First-principles data

HSE06 hybrid DFT predicts that a Ca–Ga defect pair (Ca_Al–Ga_Al) in aluminum nitride (AlN) (charge +1, spin 1, about C1 symmetry, nucleus: Al with 4 N at 1.85 to 1.90 Å, 1.9 Å from the atom with the most spin) has a quadrupole coupling eQVzz/h of ²⁷Al of 6.42 MHz, a field-gradient asymmetry η of 0.66, a net spin on the atom (in its Voronoi cell) of -0.005 electrons, a net s spin on the atom (in its PAW sphere) of -0.003 electrons, a net p spin on the atom (in its PAW sphere) of -0.006 electrons and a net d spin on the atom (in its PAW sphere) of 0.003 electrons.